Simulation summary

[GGA-PBEsol] La2Al3Sn (space group Pmm2): density ρ = 5.241 g/cm^3, average distance from each atom to its closest neighbor = 2.818 Å, a = 4.329 Å, cell length b = 4.491 Å, unit-cell edge length c = 7.782 Å, avg. NN distance at the Sn site (3 neighbors) = 2.652 Å
[GGA-PBE] cubic In₃GaAs₄ (space group P4̄3m): density ρ = 5.274 g/cm^3, average distance from each atom to its closest neighbor = 2.581 Å, a = 6.080 Å, avg. NN distance at the As site (4 neighbors) = 2.634 Å